Simulation summary

crystal	space group	theory	result	observed
IrPSe	R3	r²SCAN	density 10.11 g/cm3; decomposition energy ΔE<sub>d</sub> (compound minus competing phases) 5 meV atom⁻¹; cohesive energy 5.10 eV atom⁻¹	IrPSe (pyrite-type derivative): density 10.3 g/cm³ (298 K, ordered, X-ray density)
ZrNb<sub>2</sub>Si<sub>6</sub>	C222	GGA-PBE	theoretical bandgap 0.00 eV	-
Ca<sub>4</sub>MgHgP<sub>4</sub>	Cm	HSE	magnetic moment 0.00 μB/atom	-
AlF3	P4132	r²SCAN	modulus of elasticity in shear 59.5 GPa; E 153 GPa	-
CsKV<sub>2</sub>F<sub>6</sub>	P6<sub>3</sub>/mmc	r²SCAN+U	average volume per atom 15.9 Å3/atom	-
elpasolite Cs<sub>2</sub>LiLaCl<sub>6</sub>	-	r²SCAN+rVV10	heat of formation -2.53 eV atom⁻¹	-
AgBiSnSe<sub>3</sub>	C2/m	r²SCAN+rVV10	magnetic moment 0.00 μB/atom	-
TaNbOs	Cmmm	r²SCAN	heat of formation -0.28 eV atom⁻¹	-